Simulation summary

When GaO4V (F-43m) is calculated with PET-OMat-S+D3(BJ) (machine-learned potential), the bulk modulus B is 89 GPa.
When BeCdHP (P3m1) is calculated with HSE06, the heat of formation is 0.04 eV/atom.
We ran PBEsol on RbTe2Y (R-3m) and found that its computed VBM–CBM gap is 1.13 eV.
When PSSbSe2 (Cm) is calculated with MS1 (remark: doubtful: it includes the strain energy of another functional's geometry), the heat of formation is 0.02 eV/atom.
We ran PET-MAD-S 1.6 (machine-learned potential) on Ca2O5Zn3 (R-3m) (remark: without LO-TO splitting) and found that its ω_max(Γ) is 608 1/cm.
When Zr4V2C3 (P31m) (on the lattice of Nb4V2C3) is calculated with HISS, the electronic density of states near the Fermi level (within about 0.2 eV) is 0.500 states/eV per atom.
When La3Zn2Si (P4/mmm) is calculated with SCAN, the electronic density of states near the Fermi level (within about 0.2 eV) is 1.018 states/eV per atom.
We ran PBEsol on Mo2V (P-3m1) and found that its mean atomic volume is 14.5 Å³ per atom.